HoScO3 [Pnma] was studied in r²SCAN, harmonic, where its mean force constant of O (r2SCAN) equals 181 N/m.